r2SCAN run on Al2 Ga1 In1 P4 (Amm2, No. 38), under biaxial strain of +0.5% in the (001) plane finished: a-axis length = 3.960 Å, length of lattice vector b = 7.936 Å, cell length c = 11.07 Å, density = 3.458 g/cm3, average nearest-neighbor distance ⟨dNN⟩ = 2.388 Å, shortest Al nearest-neighbour distance = 2.347 Å